Ni2PdP in I-4, #82 by r2SCAN → E_form -0.4 eV per atom